Calculated properties

| Compound | Space group | System | Theory | Average vF [10⁵ m/s] |
|---|---|---|---|---|
| CuNi | P-6m2 | at 5 GPa | PBE | 3.413 |